Calculated properties

Ni3RuSi5V3 (R3m) by r²SCAN+rVV10 => density of states N(E) averaged over approximately E_F ± 0.4 eV 0.443 states/eV per atom, spin polarisation of the electronic states near the Fermi level 7.44 %, largest on-site spin moment 0.939 Bohr magnetons